Computed values

DFT-HSE06 gives Fe2Co2Ge(0001) (space group No. 166) (8.2 Å thick film) a work function φ of 3.69 eV. DFT-r2SCAN gives a (001) film of CrRh2 (about 11 Å thick) (remark: doubtful) a work function φ of 4.75 eV. DFT-PBEsol gives ordered Ti2Ge0.5Si0.5(101) (space group No. 124) (9.6 Å thick film) a work function φ of 3.72 eV. N12 gives the (110) surface of Y5Te (space group P4/mmm) (13.4 Å film) a work function φ of 2.73 eV. HISS predicts that ScRu2P2(100) (space group No. 139) (7.9 Å thick film) has a work function φ of 4.58 eV. Experimentally, Rh (Fm-3m) has a work function of 4.9 eV (polycrystal, Richardson fit with A = 100, thermionic emission). rVV10 gives the (0001) surface of Rh (metallic rhodium) (space group No. 166) (19.6 Å thick film) a work function φ of 5.37 eV. HSE12s predicts that HfRu2Ge(110) (space group No. 225) (4.4 Å thick film) has a work function φ of 4.11 eV. DFT-r2SCAN predicts that alpha-Sr2VO4(001) (space group No. 139) (18.9 Å thick film) has a work function φ of 1.97 eV. AM05 predicts that ScAg4(110) (space group No. 87) (9.2 Å thick film) has a work function φ of 3.94 eV. DFT-r2SCAN gives the (100) surface of CaNiAsN (space group P4/nmm) (7.3 Å film) a work function φ of 3.13 eV. DFT-HSE06 predicts that a (001)-oriented slab of AuBiTe (roughly 10 angstroms thick, using the ordered phase's crystallographic axes, outermost bismuth atoms replaced by arsenic) (remark: doubtful: this k-mesh is coarse for a metal) has a work function φ of 4.75 eV. DFT-HSE06 predicts that W3B2(101) (space group No. 127) (9.7 Å thick film) has a work function φ of 4.24 eV.